Computed values

Q: What does r2SCAN give for the O-O pair (interstitial O) in W [Im-3m] (108-site supercell) (remark: not checked against measurements; the interaction reaches far, so further shells and periodic images may matter; only an order of magnitude, with no vibrational entropy)?
A: The log10 of the equilibrium pairing constant (the pairs' concentration over the product of the lone atoms', all per host atom, in dilute solution at 100 °C) is 18.9 and the log10 of the equilibrium pairing constant (the pairs' concentration over the product of the lone atoms', all per host atom, in dilute solution at 400 °C) is 10.4.

Q: What does rev-vdW-DF2 give for the surface reaction Si3H8* → SiH3SiH2SiH2* + H* over NiSi(111) (Ni/Si termination) at an acac coverage of 1.9 per nm² (1.54 nm² cell, acac: acetylacetonate) (remark: this method missed its lab check on clean surfaces' barriers; an adsorbed state may be short-lived)?
A: The activation barrier from the adsorbed reactant is 0.32 eV.

Task: estimate the LAK on r2SCAN geometries result for an O atom (bonded to 4 In; 3.91 Å from the defect) at an O vacancy (charge +2; the missing O was bonded to 2 In and 1 Zn; nearest metals Zn at 1.7 Å, In at 2.5 Å, In at 2.6 Å, In at 3.4 Å and In at 3.5 Å) in amorphous mixed oxide of indium, gallium and zinc in the atomic proportions 10:1:1 (remark: such values missed their lab check; a learned potential made the glass; the sign means little, as η is near 1).
Answer: quadrupole coupling C_Q of ¹⁷O 2.02 MHz

Task: estimate the BEEF-vdW on rev-vdW-DF2 geometries result for an ordered monolayer of the aminosilane C15H33NSi (O-H* + R-SiMe2(NMe2) → O-SiMe2R* + HNMe2, R = undec-10-enyl) on β-Si3N4(0001) surface bearing 6.0 OH and 6.0 NH per square nanometer (2 molecules per square nanometre, with 1 in the computational cell) (remark: not checked against measurements; the uncoated surface has a lower, rebuilt form).
Answer: reaction energy per molecule (from the uncoated surface and the gas, negative if favourable) -1.50 eV

Q: What does RPBE + defect scattering theory give for N at a vacancy of Pt near Pt on Al's site in cubic PtAl2 (platinum dialuminide) [No. 225] (remark: not checked against measurements)?
A: The residual resistivity in the dilute limit is 17.9 μΩ cm per at.%.

Task: estimate the rev-vdW-DF2 result for the band of the antisymmetric deformation of CH3 bonded to N (the lower in wavenumber of 2 such; one mode per cell) at the reacting site after the step SiMe3* → SiMe2* + Me* (earlier: SiMe3(NMe2) dissociates at its bond to NMe2) on clean Ir(111) (lateral cell size 1.0 nm²) (remark: such values missed their lab check in r2SCAN+rVV10; the product may have lower forms).
Answer: harmonic wavenumber 1343 cm-1

Q: What does DD-PBE0 on HSE06 geometries give for Al on Hf's site next to Al on Hf's site in monoclinic HfO2 [P21/c] (charge -1, spin 1/2, about C1 symmetry, nucleus: O with 1 Al at 1.85 Å and 2 Hf at 2.17 to 2.20 Å, 2.38 Å from the atom with the most spin) (remark: this charge is never the stable one)?
A: The isotropic ¹⁷O hyperfine coupling a is -41.9 MHz, the axial ¹⁷O hyperfine coupling b (A∥ = a + 2b) is -32.9 MHz, the quadrupole coupling eQVzz/h of ¹⁷O is -2.75 MHz and the net spin on the atom (in its Voronoi cell) is 0.195 electrons.

Task: estimate the PBEsol result for wurtzite Al0.75Sc0.25N with C on 4.17% of the anion sites and O on 4.17% of the anion sites (stress-free, one quasi-random Al36Sc12C2N44O2 cell, uniform polarization reversal through the layered hexagonal structure) (remark: the same calculation in r2SCAN+rVV10 missed its lab check; real films switch at far lower fields).
Answer: intrinsic coercive field from the path's steepest slope (forward) 11.6 MV/cm and intrinsic coercive field from the path's steepest slope (backward) 12.0 MV/cm

Q: What does r2SCAN on HSE06 geometries give for W in an interstitial position (W_{i}) in hexagonal gallium nitride (charge +1, spin 1/2, about Cs symmetry, nucleus: Ga with 4 N at 1.89 to 1.98 Å and 1 W at 2.71 Å, 2.71 Å from the atom with the most spin) (remark: the sign means little, as η is near 1)?
A: The quadrupole coupling eQVzz/h of ⁶⁹Ga is -25.5 MHz.

Q: What does B3LYP-D4/C-PCM give for the first reaction intermediate formed when HF breaks the In-P bond of In(OH)2(H2O)-PH2 (a model cluster for InP) in water (1 further explicit water, etchant at 1 mol/L, a path on which the metal first binds the new group; at this point: with the bond whole and no new group other than water on the metal)?
A: The In-P distance (bond to the leaving group) is 2.714 Å.

Q: What does DD-PBE0 on HSE06 geometries give for a Cu–Li defect pair (Cu_{Zn}–Li_{Zn}) in wurtzite zinc oxide (charge -1, spin 1/2, about Cs symmetry, nucleus: O with 3 Zn at 1.96 to 1.97 Å and 1 Cu at 2.01 Å, 2.01 Å from the atom with the most spin, mean of 2 alike) (remark: the sign means little, as η is near 1)?
A: The quadrupole coupling eQVzz/h of ¹⁷O is 0.62 MHz.

Q: What does LC-ωPBE give for a trivalent germanium defect bonded to three oxygen atoms near the boundary between nitrided GeO2 and (001) germanium (5.1 Å into the amorphous GeO2 from interface 1, total charge 0, reaction: Ge• + HF → Ge-F + H) (remark: one path at one site in one model; the released atom ends up bonded, not free; an end point may not be fully relaxed; more than one step, with one saddle converged; not checked against measurements)?
A: The energy of the transition state relative to the neutral dangling bond alone and HF in the gas is 1.51 eV.

Task: estimate the harmonic transition-state theory on RPBE//rev-vdW-DF2 result for the reaction RuOF4* + Al* → RuOF3* + AlF* on Ru(0001) precovered with 13.8 Al per nm² (simulation cell of 1.02 nm² in the surface plane) (remark: an adsorbed state may be short-lived; it may split as it lands; the surface itself rearranges; the barrier may be too high, as the path starts above the reactants' lowest state; the barrier may be too low, as DFT didn't follow the whole path; may be too fast, as any rise to the separated fragments isn't counted).
Answer: log10 of the forward rate constant in s⁻¹ (200 °C, per site at unit coverages) -3.1, log10 of the forward rate constant in s⁻¹ (300 °C, per site at unit coverages) -0.2 and log10 of the forward rate constant in s⁻¹ (400 °C, per site at unit coverages) 1.9

Task: estimate the PBEsol on HSE06 geometries result for a La–vacancy defect pair (La_{Zr}–V_{O}) in zircon (ZrSiO4) (q = +2, S = 1/2, approximately C1 symmetry) (remark: the defect's images may have set the spin's place).
Answer: net spin on all the La atoms 0.01 electrons, net spin on all the O atoms 1.02 electrons, net spin on all the Si atoms -0.01 electrons and net spin on all the Zr atoms -0.02 electrons

Task: estimate the HSE06 on r2SCAN geometries result for an O atom (bonded to 2 Ga and 1 Zn at 1.82 to 1.97 Å) in amorphous mixed oxide of indium, gallium and zinc in the atomic proportions 1:3:2 (quenched sample no. 6, free of defects) (remark: such values missed their lab check; a learned potential made the glass).
Answer: quadrupole coupling C_Q of ¹⁷O 5.86 MHz

Q: What does LAK + defect scattering theory give for O at a vacancy of Ni near Ni on Al's site in trigonal Ni2Al3 [No. 164] (in place of one Al atom on the 2d site) (remark: not checked against measurements; another form has nearly the same energy)?
A: The residual resistivity in the dilute limit (averaged over directions) is 40.5 μΩ cm per at.%.